According to HSE06 ΔSCF on r2SCAN geometries, a Ga atom (with a share of the trapped electrons; neighbours O at 1.90, 1.90, 2.02 and 2.18 Å; nearest metal In at 2.65 Å; 1.71 Å from the defect) at an O vacancy holding one H (charge -1; as H on metal; the missing O was bonded to 1 In and 2 Ga; nearest metals In at 1.5 Å, Ga at 1.7 Å, Ga at 2.7 Å, Ga at 3.5 Å and In at 3.7 Å) in amorphous oxide of In and Ga in the atomic ratio 1:1 (remark: not checked against measurements; a learned potential made the glass; metals trap two of the electrons, and in HSE06 such forms are almost never as stable as charge +1; without the cell's charged background, about 0.2 eV higher per unit of positive charge) has a core-level Ga 2p binding-energy shift (relative to its element's mean in the defect-free film) of -0.35 eV.
At the r2SCAN ΔSCF level, a Ga atom (with a share of the trapped electrons; neighbours O at 1.87, 1.88 and 1.92 Å; nearest metal Ga at 2.57 Å; 1.5 Å from the defect) at an O vacancy (charge 0; the missing O was bonded to 2 Ga and 2 Zn; nearest metals Ga at 1.5 Å, Ga at 1.6 Å, Zn at 2.5 Å, Zn at 3.3 Å and Zn at 3.6 Å) in low-density amorphous InGaZnO4 (5.24 g/cm³) (remark: not checked against measurements; a learned potential made the glass) shows a core-level Ga 2p binding-energy shift (relative to its element's mean in the defect-free film) of -0.48 eV.